First-principles data

Ta2Al3(100) in #43, 9.1 Å thick film | PBEsol | N(E) within ~0.2 eV of EF: 0.409 states/eV per atom
Ta2CN in P3m1, (11-20) surface, 6.5 Å film | PET-MAD-S 1.6 (machine-learned potential) | specific surface energy: 1.91 J m⁻²
ZnSnGe2O7 in C2, neutral O vacancy (site 1 of 4), 33-atom cell, from the pure elements | r2SCAN+D3(BJ) | formation energy: 3.31 eV
Ti2W2C3 in #12 | LDA | N(E) within ~0.2 eV of EF: 0.351 states/eV per atom